First-principles data

DFT (r2SCAN) gives tetragonal Mo5Si3 (2 1 1) an electron work function of 4.56 eV.